DFT results

With HSE06 on r2SCAN geometries, we obtain for nitrogen-doped 4H-SiC (P6_3mc) containing 1.0×10²¹ cm⁻³ of substitutional N_Si (2.08% of that sublattice) (ordered array of neutral impurities on hexagonal (h) sites, 4 nearest-neighbor C, pure host's r2SCAN lattice, local symmetry 3m, spin-orbit coupling neglected) (remark: not checked against measurements; another form is close in energy, and other methods may prefer it) a calculated mean energy of the majority-spin N p level in the gap (above the valence band edge) of 0.96 eV, a calculated bottom of the majority-spin N p level in the gap (above the valence band edge) of 0.96 eV, a calculated top of the majority-spin N p level in the gap (above the valence band edge) of 0.96 eV, an occupancy of the majority-spin N p level in the band gap of 100 % and a share on N of the majority-spin N p level in the gap of 33 %.
With TASK on r2SCAN geometries, we obtain for 3C-SiC (F-43m) with N on 0.926% of the Si sites (4.5×10²⁰ cm⁻³) (periodic array of neutral dopants, at the undoped r2SCAN lattice, site symmetry 3m, no spin-orbit coupling) (remark: not checked against measurements) a calculated mean energy of the majority-spin N p level in the gap (above the valence band edge) of 1.08 eV, a calculated bottom of the majority-spin N p level in the gap (above the valence band edge) of 1.02 eV, a calculated top of the majority-spin N p level in the gap (above the valence band edge) of 1.09 eV, an occupancy of the majority-spin N p level in the band gap of 100 % and a share on N of the majority-spin N p level in the gap of 34 %.